- KHgInO3 (P-1): HSE06 calculated band gap 2.98 eV
- sodium chromium oxide (NaCrO2) (I-4): HSE06 calculated band gap 2.28 eV
- RbFeN (P4/nmm): r2SCAN+rVV10 calculated band gap 0.00 eV
- ZrAs2O6 (R-3): r2SCAN calculated band gap 3.57 eV